| Compound | Space group | Method | Remark | ΔE$_{mix}$ vs. Im$\bar{3}$m Rb and Im$\bar{3}$m W [meV atom⁻¹] |
|---|---|---|---|---|
| RbW$_3$ intermetallic | Fm$\bar{3}$m, No. 225 | PBEsol | doubtful: the cell and its end members may not have kept one structure | 1996 |